DFT results

compound  space group  case  functional  remark  ΔE_f [eV per atom]
hexagonal Nb2SiC  P63/mmc, no. 194  -  DFT-LDA  doubtful: it includes the strain energy of another functional's geometry  -0.63
hexagonal ordered Cr3Sn0.5Ge0.5  P-6m2, no. 187  (1+1) SL  PET-OMat-S (machine-learned potential)  -  0.19
monoclinic MgSrO4  C2, no. 5  -  WC  doubtful: it includes the strain energy of another functional's geometry  -1.73
TiWRu6Al4  Pmmm  1 + 1 superlattice  DFT (PBEsol)  -  -0.59
triclinic ordered ZnSi0.5Ge0.5PSb  P1, no. 1  (3+3) SL  DFT (PBEsol)  -  -0.09
Ca6SeTeS4  C2  -  DFT (r2SCAN)  -  -2.31
orthorhombic ordered Rb0.5K0.5NbO3  Amm2, no. 38  (1+1) SL  SevenNet-l3i5 (machine-learned potential)  -  -2.41
tetragonal PtSiGe  P4/nmm, no. 129  (1+1) SL  hybrid DFT (HSE06)  doubtful: it includes the strain energy of another functional's geometry  -0.44